First-principles data

| formula | space group | case | theory | result |
|---|---|---|---|---|
| Te2P2Se | R-3m | - | PBEsol+D3 | c33 60.97 GPa; c44 29.98 GPa; polycrystalline Poisson's ratio ν (Hill average) 0.233 |
| AgBS2 | C2/m, monoclinic | same cell size and shape as AgBSe2 | DFT-r2SCAN | lowest q = 0 optical phonon frequency ν_opt (minus sign if imaginary) 59.74 cm⁻¹ |